First-principles data

With GGA-PBEsol, we obtain for Pb substituting for Na (site 2 of 2) in Na2CdTiO4 (I-4) (25% Pb) a total spin moment ms of the cell of 0.919 μ_B and a largest on-site spin moment of 0.090 μ_B. With WC, we obtain for a (001)-oriented surface of Y1 Zn6 Zr5 (Immm, No. 71) (t_film = 7.1 Å) (remark: doubtful: it includes the strain energy of another functional's geometry) a surface formation energy of 2.04 J m⁻². With HSEsol, we obtain for Ag1 Au1 Zn4 Zr2 (Amm2, No. 38) an average DOS within approximately ±0.4 eV of the Fermi level of 0.389 states/eV per atom. With r2SCAN+rVV10, we obtain for the (110) surface of LiZrPtGa (F-43m) (8.9 Å film) a work function Φ of 3.19 eV. With r²SCAN, we obtain for the neutral Fe_Ta defect in Ba2 Fe1 O6 Ta1 (Fm3̄m, No. 225) (40-atom supercell) (remark: not the ground state) a mean outward relaxation of the nearest neighbours around the defect of -0.049 Å and a largest displacement magnitude among host-lattice atoms of 0.057 Å. Calculations on Al substituting for Si in Co3Si2 (P-3m1) (1 in 12) with HSE yield an average DOS within approximately ±0.4 eV of the Fermi level of 0.253 states/eV per atom. With r²SCAN, we obtain for a (112̄0)-oriented surface of La2 Rh1 (R3̄m, No. 166) (t_film = 10.6 Å) a work function Φ of 2.91 eV. With PET-MAD-S 1.6 (machine-learned potential), we obtain for N2 S1 Sb1 Ti4 (P6̄m2, No. 187) an incompressibility of 148 GPa.